Computed values

G0W0 with the Bethe-Salpeter equation (from r2SCAN) predicts that BaBe(PO₄)F [Cc, no. 9] (remark: estimated for the indirect exciton, with the direct one at 8.78 eV) has a computed optical gap by G0W0 and the Bethe-Salpeter equation of 8.53 eV.

r2SCAN meta-GGA gives NpCoGa₅ [P4/mmm, no. 123] a volume of 17.1 Å³ per atom.

r2SCAN+rVV10 gives Y₃AlO [Pm-3m, no. 221] a magnetic moment of 0.00 μB per atom.

the study of a defect (r2SCAN+rVV10, against HSE06's band edges) gives chromium replacing silicon (Cr_Si) in Ag₂HgSiTe₂Se₂ [C2, no. 5] a defect's formation energy in mid-gap, under the growth that favours it of 1.16 eV.

r2SCAN+rVV10 predicts that Zn₅Te₄S [Imm2, no. 44] has a density of 5.52 g/cm³, an energy above competing phases of 30 meV/atom and a cohesive energy of 2.74 eV/atom.

r2SCAN meta-GGA gives Y₃AsSe₂ [Immm, no. 71] a formation energy of -2.00 eV per atom.

r2SCAN meta-GGA predicts that Cu₁₆Ga₁₅MoSe₂₄S₈ [P1, no. 1] has a bulk modulus of 73 GPa.

HSE06 hybrid DFT predicts that α-tin monoxide has a magnetic moment of 0.00 μB per atom.

r2SCAN meta-GGA predicts that InGaN2 [Pmc21] has a bulk modulus of 165 GPa.

r2SCAN meta-GGA predicts that CuInSiTe₄ [I-4, no. 82] has a volume of 31.7 Å³ per atom.

the study of adsorption in HSE06 (starting from r2SCAN+rVV10's structures) predicts that the (110) surface of Ga2SiTe [I-42d] has an adsorption energy of O by HSE06 of -0.04 eV, an adsorption energy of S by HSE06 of -0.45 eV and an adsorption energy of O less that of S by HSE06 of 0.41 eV.

a search for surface states (r2SCAN) gives MgIn₂N₂ [R-3m, no. 166] a computed reach of empty surface states into the gap of 0.05 eV, a computed reach of filled surface states into the gap of 0.00 eV and a computed part of the gap that surface states fill of 0.05 eV.

r2SCAN meta-GGA gives SmCu2Al [Pnma] (elements: metals) an energy of the cheapest swap of two unlike atoms of 0.28 eV.

r2SCAN+rVV10 predicts that Ba₆As₃O₂ [I4/mmm, no. 139] has a volume of 32.0 Å³ per atom.

r2SCAN meta-GGA gives interstitial fluorine (Fᵢ) in MoNiP₂ [P6₃/mmc, no. 194] a binding energy of one added F atom of -0.49 eV, a volume that one added F atom takes up of 10.0 Å³ and a change of the cell's net moment with one F atom added of 0.00 μB.

r2SCAN meta-GGA predicts that Zr₂Al₃C₄(0001) [P6₃/mmc, no. 194] (remark: on the Al side of (0001), next to Al and C) has a barrier to splitting adsorbed N2 in r2SCAN of 1.73 eV, a barrier to splitting gaseous N2 in r2SCAN of 1.64 eV and a transition-state energy for splitting N2 in r2SCAN of 1.636 eV.

r2SCAN+D4 gives Ta₂Mo₂O₁₁ [R-3m, no. 166] an exfoliation energy of 28.5 meV/Å².

r2SCAN meta-GGA predicts that interstitial S in VMoC [P3m1] has a volume that one added S atom takes up of 12.7 Å³ and a change of the cell's net moment with one S atom added of 0.00 μB.

r2SCAN+rVV10, with faces that a learned potential relaxed and DFT didn't predicts that AgCd₂AlS₄ [I-42m, no. 121] (face: (1 1 2)) has a formation energy of a 5 nm particle, from slabs that a learned potential relaxed and DFT didn't of -0.731 eV per atom.

r2SCAN meta-GGA gives Mn₂Fe₂₁B₆ [Fm-3m, no. 225] (remark: the magnetic order is undecided) a magnetic moment of 1.45 μB per atom.

r2SCAN meta-GGA gives Sc₅Pd₂Bi(0 0 1) [I4/mcm, no. 140] a work function of 3.83 eV.

r2SCAN meta-GGA predicts that Ti₃Se₄ [P6₃/m, no. 176] has a magnetic moment of 0.01 μB per atom.

r2SCAN+rVV10 gives Zr₂CoP(1 1 1) [P2₁/m, no. 11] a work function of 4.05 eV.

r2SCAN+rVV10 predicts that the (11-1) surface of Cs2GeSe3 [C2/m] has a surface energy of 0.20 J/m².